Formula & Case & Method & Remark & Energy relative to the wurtzite-type (B4) structure [meV per formula unit] \\
\hline
ZnO in the flat-layer P6_3/mmc-type hexagonal structure (planarity imposed), 33.3% of cation sites occupied by Sr & stress-free, one quasi-random Zn32Sr16O48 cell & HSE06 on r2SCAN+rVV10 geometries & not checked against measurements & 129.3 \\
rs-AlN with 16.7 cation% Zn and 16.7 cation% Si & stress-free, one quasi-random Al32Zn8Si8N48 cell & DFT (LDA) & the same calculation in r2SCAN+rVV10 missed its lab check & 379.6 \\
AlN, layered hexagonal, buckling suppressed by constraint, cation-site dopants Mg (8.33%) and Ta (4.17%) & stress-free, one quasi-random Al42Mg4Ta2N48 cell & DFT (LDA) & not checked against measurements & 127.6 \\
NaCl-type GaN with Sc substituting 41.7% of the cations & stress-free, one quasi-random Ga28Sc20N48 cell & DFT-PBEsol & the same calculation in r2SCAN+rVV10 missed its lab check & 237.4 \\
Ca-Ta codoped zincblende AlN with 16.7% and 8.33% of the cations replaced, respectively & stress-free, one quasi-random Al36Ca8Ta4N48 cell & DFT-PBEsol & not checked against measurements & 110.2 \\
B3-type AlN with Nd at 8.33% cation-site occupancy & stress-free, one quasi-random Al44Nd4N48 cell & HSE06 on r2SCAN+rVV10 geometries & not checked against measurements & 55.0 \\
B3-type AlN with B at 12.5% cation-site occupancy & stress-free, one quasi-random Al42B6N48 cell & DFT-r2SCAN & not checked against measurements & 39.8 \\
rock salt AlN with Zn on 16.7% of the cation sites and Zr on 16.7% of the cation sites & stress-free, one quasi-random Al32Zn8Zr8N48 cell & HSE06 on r2SCAN+rVV10 geometries & the same calculation in r2SCAN+rVV10 missed its lab check & 266.3 \\